Relaxed structures from a DFT study of O3 adsorbed on bare monoclinic WO3(001)

They can include metastable forms and reference structures, such as a clean host or a free molecule. Learned potentials proposed many of the starting structures, and made any amorphous part.

A slab (O99W32), relaxed in r2SCAN+rVV10 with the first 64 atoms held:
131
Lattice="10.4162 0 0 -0.0416 10.4161 0 0 0 33" pbc="T T F"
O 4.424 1.112 5
O 9.318 1.441 5.007
O 9.612 6.32 5
O 4.089 6.649 5.007
W 4.149 1.048 6.661
W 9.277 1.123 6.662
O 8.126 4.812 6.746
O 2.88 4.854 6.699
W 4.048 6.331 6.662
W 9.336 6.256 6.661
O 2.897 10.02 6.746
O 8.067 10.062 6.699
O 2.665 2.281 6.782
O 5.561 5.127 6.781
O 7.852 7.489 6.782
O 0.332 10.335 6.781
O 7.856 2.3 7.171
O 0.109 2.528 7.24
O 5.28 2.561 7.194
O 0.368 5.108 7.168
O 2.628 7.508 7.171
O 5.297 7.737 7.24
O 0.051 7.769 7.194
O 5.555 10.316 7.168
W 1.564 3.659 7.407
W 6.673 3.763 7.408
W 6.751 8.867 7.407
W 1.444 8.971 7.408
O 9.296 0.739 8.964
O 3.805 1.02 8.976
O 4.067 5.947 8.964
O 8.992 6.228 8.976
O 1.916 3.687 9.095
O 6.723 4.072 9.104
O 7.103 8.895 9.095
O 1.494 9.28 9.104
W 4.215 0.994 10.665
W 9.344 1.102 10.664
O 0.459 2.131 10.727
O 5.624 2.179 10.667
O 8.207 2.538 10.728
O 0.05 4.708 10.725
W 9.402 6.202 10.665
W 4.115 6.31 10.664
O 5.646 7.339 10.727
O 0.395 7.387 10.667
O 2.978 7.746 10.728
O 5.237 9.916 10.725
O 3.039 2.491 11.233
O 5.211 4.751 11.222
O 2.626 5.152 11.223
O 8.226 7.699 11.233
O -0.018 9.959 11.222
O 7.813 10.36 11.223
W 1.601 3.622 11.293
W 6.707 3.693 11.293
O 7.883 5.107 11.284
W 6.788 8.83 11.293
W 1.478 8.902 11.293
O 2.654 10.315 11.284
O 4.554 1.029 12.857
O 9.432 1.367 12.868
O 9.741 6.237 12.857
O 4.203 6.575 12.868
O 6.736 3.255 12.977
O 1.2 3.593 12.987
O 1.508 8.461 12.976
O 6.388 8.801 12.988
W 9.464 0.922 14.549
W 4.146 0.993 14.549
W 9.334 6.2 14.549
O 8.251 9.928 14.548
O 2.719 2.138 14.603
O 3.061 4.725 14.561
O 8.318 4.673 14.613
O 5.739 5.085 14.634
W 4.234 6.133 14.557
O 7.907 7.343 14.608
O 3.089 9.884 14.612
O 0.512 10.294 14.618
O 7.966 2.082 15.108
O 5.293 2.494 15.124
O 0.48 5.128 15.119
O 2.74 7.3 15.115
O 0.064 7.7 15.122
O 5.67 10.339 15.117
O 0.128 2.444 15.178
W 6.82 3.511 15.18
W 1.534 3.626 15.175
O 5.322 7.656 15.183
W 1.588 8.723 15.179
W 6.725 8.838 15.175
O 9.451 0.537 16.733
O 3.821 0.936 16.736
O 9.014 6.144 16.742
O 4.217 5.779 16.75
O 1.943 3.594 16.864
O 6.893 3.865 16.882
O 7.155 8.828 16.863
O 1.638 9.099 16.877
W 9.522 0.842 18.43
W 4.177 0.966 18.424
W 9.367 6.173 18.43
W 4.302 6.075 18.457
O 0.482 2.047 18.636
O 5.654 2.064 18.597
O 0.415 7.286 18.601
O 5.697 7.272 18.566
O 3.087 7.548 18.633
O 5.331 9.916 18.647
O 8.329 2.31 18.689
O 0.132 4.707 18.668
O 3.095 2.349 19.048
O 5.374 4.657 19.01
O 2.789 5.024 19.053
O 8.049 4.973 19.143
O 8.277 7.551 19.061
W 6.791 8.799 19.147
O 0.143 9.892 19.063
O 2.826 10.191 19.148
O 7.998 10.233 19.109
W 6.909 3.475 19.163
W 1.604 3.59 19.162
W 1.683 8.688 19.166
O 6.83 3.184 20.827
O 1.342 3.52 20.829
O 1.644 8.366 20.821
O 6.47 8.701 20.808
O 4.142 6.392 20.871
O 6.243 6.07 21.314
O 5.088 6.193 21.731

A slab (O99W32), relaxed in r2SCAN+rVV10 with the first 64 atoms held:
131
Lattice="10.4162 0 0 -0.0416 10.4161 0 0 0 33" pbc="T T F"
O 4.424 1.112 5
O 9.318 1.441 5.007
O 9.612 6.32 5
O 4.089 6.649 5.007
W 4.149 1.048 6.661
W 9.277 1.123 6.662
O 8.126 4.812 6.746
O 2.88 4.854 6.699
W 4.048 6.331 6.662
W 9.336 6.256 6.661
O 2.897 10.02 6.746
O 8.067 10.062 6.699
O 2.665 2.281 6.782
O 5.561 5.127 6.781
O 7.852 7.489 6.782
O 0.332 10.335 6.781
O 7.856 2.3 7.171
O 0.109 2.528 7.24
O 5.28 2.561 7.194
O 0.368 5.108 7.168
O 2.628 7.508 7.171
O 5.297 7.737 7.24
O 0.051 7.769 7.194
O 5.555 10.316 7.168
W 1.564 3.659 7.407
W 6.673 3.763 7.408
W 6.751 8.867 7.407
W 1.444 8.971 7.408
O 9.296 0.739 8.964
O 3.805 1.02 8.976
O 4.067 5.947 8.964
O 8.992 6.228 8.976
O 1.916 3.687 9.095
O 6.723 4.072 9.104
O 7.103 8.895 9.095
O 1.494 9.28 9.104
W 4.215 0.994 10.665
W 9.344 1.102 10.664
O 0.459 2.131 10.727
O 5.624 2.179 10.667
O 8.207 2.538 10.728
O 0.05 4.708 10.725
W 9.402 6.202 10.665
W 4.115 6.31 10.664
O 5.646 7.339 10.727
O 0.395 7.387 10.667
O 2.978 7.746 10.728
O 5.237 9.916 10.725
O 3.039 2.491 11.233
O 5.211 4.751 11.222
O 2.626 5.152 11.223
O 8.226 7.699 11.233
O -0.018 9.959 11.222
O 7.813 10.36 11.223
W 1.601 3.622 11.293
W 6.707 3.693 11.293
O 7.883 5.107 11.284
W 6.788 8.83 11.293
W 1.478 8.902 11.293
O 2.654 10.315 11.284
O 4.554 1.029 12.857
O 9.432 1.367 12.868
O 9.741 6.237 12.857
O 4.203 6.575 12.868
O 6.735 3.256 12.977
O 1.202 3.59 12.988
O 1.505 8.465 12.978
O 6.388 8.798 12.988
W 4.149 0.988 14.55
O 3.065 4.717 14.548
W 4.229 6.131 14.549
W 9.337 6.197 14.55
W 9.458 0.925 14.557
O 2.721 2.132 14.613
O 8.318 4.676 14.614
O 5.739 5.088 14.626
O 7.908 7.343 14.611
O 3.089 9.88 14.609
O 8.248 9.931 14.559
O 0.508 10.296 14.64
O 7.966 2.094 15.11
O 5.292 2.492 15.125
O 0.487 5.131 15.112
O 2.734 7.29 15.102
O 0.063 7.702 15.127
O 5.671 10.335 15.115
O 0.134 2.449 15.183
W 6.813 3.518 15.18
W 1.538 3.626 15.175
O 5.314 7.652 15.179
W 1.589 8.722 15.18
W 6.722 8.829 15.176
O 9.43 0.579 16.746
O 3.835 0.921 16.739
O 4.205 5.757 16.738
O 9.027 6.134 16.742
O 1.963 3.62 16.864
O 6.867 3.892 16.878
O 7.13 8.799 16.866
O 1.671 9.071 16.882
W 4.194 0.954 18.426
W 4.274 6.058 18.436
W 9.378 6.165 18.43
W 9.509 0.873 18.454
O 0.513 2.055 18.572
O 5.652 2.074 18.593
O 8.315 2.347 18.633
O 5.667 7.25 18.644
O 0.428 7.273 18.609
O 0.144 4.7 18.668
O 3.095 7.527 18.707
O 5.322 9.906 18.671
O 3.105 2.346 19.048
O 0.148 9.874 18.995
O 5.363 4.684 19.061
O 2.804 5.024 19.114
O 8.286 7.551 19.052
O 7.974 10.227 19.056
W 6.899 3.494 19.166
W 1.613 3.57 19.151
O 8.051 4.985 19.152
W 1.669 8.703 19.171
W 6.797 8.78 19.166
O 2.819 10.194 19.152
O 9.455 1.227 20.844
O 6.859 3.161 20.819
O 1.306 3.448 20.812
O 1.584 8.427 20.837
O 6.533 8.718 20.832
O 0.164 0.944 21.426
O 0.2 1.064 22.646

A slab (O99W32), relaxed in r2SCAN+rVV10 with the first 64 atoms held:
131
Lattice="10.4162 0 0 -0.0416 10.4161 0 0 0 33" pbc="T T F"
O 4.424 1.112 5
O 9.318 1.441 5.007
O 9.612 6.32 5
O 4.089 6.649 5.007
W 4.149 1.048 6.661
W 9.277 1.123 6.662
O 8.126 4.812 6.746
O 2.88 4.854 6.699
W 4.048 6.331 6.662
W 9.336 6.256 6.661
O 2.897 10.02 6.746
O 8.067 10.062 6.699
O 2.665 2.281 6.782
O 5.561 5.127 6.781
O 7.852 7.489 6.782
O 0.332 10.335 6.781
O 7.856 2.3 7.171
O 0.109 2.528 7.24
O 5.28 2.561 7.194
O 0.368 5.108 7.168
O 2.628 7.508 7.171
O 5.297 7.737 7.24
O 0.051 7.769 7.194
O 5.555 10.316 7.168
W 1.564 3.659 7.407
W 6.673 3.763 7.408
W 6.751 8.867 7.407
W 1.444 8.971 7.408
O 9.296 0.739 8.964
O 3.805 1.02 8.976
O 4.067 5.947 8.964
O 8.992 6.228 8.976
O 1.916 3.687 9.095
O 6.723 4.072 9.104
O 7.103 8.895 9.095
O 1.494 9.28 9.104
W 4.215 0.994 10.665
W 9.344 1.102 10.664
O 0.459 2.131 10.727
O 5.624 2.179 10.667
O 8.207 2.538 10.728
O 0.05 4.708 10.725
W 9.402 6.202 10.665
W 4.115 6.31 10.664
O 5.646 7.339 10.727
O 0.395 7.387 10.667
O 2.978 7.746 10.728
O 5.237 9.916 10.725
O 3.039 2.491 11.233
O 5.211 4.751 11.222
O 2.626 5.152 11.223
O 8.226 7.699 11.233
O -0.018 9.959 11.222
O 7.813 10.36 11.223
W 1.601 3.622 11.293
W 6.707 3.693 11.293
O 7.883 5.107 11.284
W 6.788 8.83 11.293
W 1.478 8.902 11.293
O 2.654 10.315 11.284
O 4.554 1.029 12.857
O 9.432 1.367 12.868
O 9.741 6.237 12.857
O 4.203 6.575 12.868
O 6.741 3.252 12.977
O 1.205 3.587 12.989
O 1.512 8.459 12.976
O 6.389 8.796 12.987
W 9.467 0.916 14.549
W 4.239 6.126 14.549
W 9.34 6.197 14.549
O 8.254 9.925 14.55
W 4.157 0.988 14.557
O 2.73 2.134 14.628
O 3.065 4.719 14.557
O 8.325 4.671 14.607
O 5.745 5.084 14.617
O 7.909 7.339 14.609
O 3.096 9.881 14.617
O 0.517 10.292 14.616
O 7.975 2.084 15.12
O 5.304 2.493 15.126
O 0.486 5.128 15.108
O 2.742 7.291 15.116
O 0.067 7.7 15.12
O 5.681 10.334 15.111
O 0.136 2.441 15.181
W 6.829 3.513 15.178
W 1.537 3.623 15.179
O 5.32 7.649 15.185
W 1.595 8.718 15.176
W 6.728 8.827 15.177
O 9.46 0.525 16.726
O 4.231 5.739 16.735
O 9.021 6.135 16.742
O 3.878 0.92 16.758
O 1.933 3.622 16.872
O 6.894 3.901 16.875
O 7.15 8.806 16.865
O 1.646 9.082 16.876
W 9.512 0.838 18.422
W 4.287 6.051 18.431
W 9.375 6.188 18.429
W 4.217 0.983 18.457
O 5.668 2.111 18.533
O 0.466 2.054 18.645
O 8.325 2.321 18.637
O 0.426 7.287 18.583
O 5.675 7.253 18.648
O 5.354 9.909 18.643
O 0.144 4.719 18.7
O 3.096 7.511 18.666
O 3.061 2.344 18.99
W 6.926 3.495 19.149
O 5.389 4.687 19.063
O 2.821 5.012 19.11
O 8.286 7.555 19.057
O 0.147 9.889 19.052
O 2.824 10.168 19.104
O 8.002 10.235 19.102
W 1.594 3.586 19.168
O 8.066 4.982 19.16
W 1.687 8.699 19.162
W 6.786 8.792 19.17
O 6.873 3.126 20.802
O 1.358 3.475 20.839
O 1.638 8.388 20.822
O 6.512 8.724 20.834
O 4.52 0.8 20.88
O 4.321 2.906 21.37
O 4.344 1.736 21.757

A slab (O99W32), relaxed in r2SCAN+rVV10 with the first 64 atoms held:
131
Lattice="10.4162 0 0 -0.0416 10.4161 0 0 0 33" pbc="T T F"
O 4.424 1.112 5
O 9.318 1.441 5.007
O 9.612 6.32 5
O 4.089 6.649 5.007
W 4.149 1.048 6.661
W 9.277 1.123 6.662
O 8.126 4.812 6.746
O 2.88 4.854 6.699
W 4.048 6.331 6.662
W 9.336 6.256 6.661
O 2.897 10.02 6.746
O 8.067 10.062 6.699
O 2.665 2.281 6.782
O 5.561 5.127 6.781
O 7.852 7.489 6.782
O 0.332 10.335 6.781
O 7.856 2.3 7.171
O 0.109 2.528 7.24
O 5.28 2.561 7.194
O 0.368 5.108 7.168
O 2.628 7.508 7.171
O 5.297 7.737 7.24
O 0.051 7.769 7.194
O 5.555 10.316 7.168
W 1.564 3.659 7.407
W 6.673 3.763 7.408
W 6.751 8.867 7.407
W 1.444 8.971 7.408
O 9.296 0.739 8.964
O 3.805 1.02 8.976
O 4.067 5.947 8.964
O 8.992 6.228 8.976
O 1.916 3.687 9.095
O 6.723 4.072 9.104
O 7.103 8.895 9.095
O 1.494 9.28 9.104
W 4.215 0.994 10.665
W 9.344 1.102 10.664
O 0.459 2.131 10.727
O 5.624 2.179 10.667
O 8.207 2.538 10.728
O 0.05 4.708 10.725
W 9.402 6.202 10.665
W 4.115 6.31 10.664
O 5.646 7.339 10.727
O 0.395 7.387 10.667
O 2.978 7.746 10.728
O 5.237 9.916 10.725
O 3.039 2.491 11.233
O 5.211 4.751 11.222
O 2.626 5.152 11.223
O 8.226 7.699 11.233
O -0.018 9.959 11.222
O 7.813 10.36 11.223
W 1.601 3.622 11.293
W 6.707 3.693 11.293
O 7.883 5.107 11.284
W 6.788 8.83 11.293
W 1.478 8.902 11.293
O 2.654 10.315 11.284
O 4.554 1.029 12.857
O 9.432 1.367 12.868
O 9.741 6.237 12.857
O 4.203 6.575 12.868
O 6.738 3.253 12.977
O 1.202 3.594 12.988
O 1.508 8.464 12.977
O 6.387 8.802 12.988
W 4.147 0.993 14.549
O 3.064 4.721 14.549
W 4.236 6.131 14.549
W 9.333 6.202 14.549
W 9.464 0.926 14.557
O 2.72 2.137 14.607
O 8.319 4.677 14.613
O 5.741 5.087 14.618
O 7.907 7.347 14.603
O 3.09 9.883 14.614
O 8.249 9.934 14.562
O 0.51 10.295 14.634
O 7.969 2.093 15.116
O 5.294 2.494 15.122
O 0.483 5.132 15.117
O 2.737 7.291 15.109
O 0.064 7.703 15.123
O 5.668 10.338 15.119
O 0.136 2.45 15.182
W 6.818 3.516 15.179
W 1.538 3.632 15.175
O 5.316 7.654 15.177
W 1.592 8.72 15.179
W 6.721 8.836 15.175
O 3.827 0.94 16.742
O 4.225 5.748 16.734
O 9.009 6.148 16.737
O 9.449 0.574 16.75
O 1.967 3.623 16.863
O 6.868 3.892 16.878
O 7.13 8.803 16.865
O 1.664 9.075 16.881
W 4.179 0.969 18.43
W 4.295 6.053 18.43
W 9.364 6.179 18.424
W 9.533 0.869 18.457
O 0.511 2.068 18.568
O 5.646 2.081 18.602
O 8.318 2.342 18.633
O 0.145 4.712 18.648
O 0.427 7.275 18.597
O 5.671 7.258 18.639
O 3.102 7.521 18.689
O 5.32 9.918 18.669
O 8.283 7.561 19.048
O 0.147 9.868 19.01
O 3.091 2.347 19.061
W 1.603 3.596 19.148
O 5.374 4.686 19.064
O 2.812 5.028 19.109
O 8.056 4.985 19.148
O 2.821 10.184 19.142
O 7.977 10.234 19.052
W 6.914 3.482 19.166
W 1.682 8.685 19.163
W 6.79 8.803 19.162
O 6.876 3.161 20.822
O 1.285 3.498 20.809
O 1.603 8.395 20.826
O 6.532 8.734 20.83
O 9.373 1.186 20.872
O 1.057 0.866 21.314
O 10.319 0.988 21.731
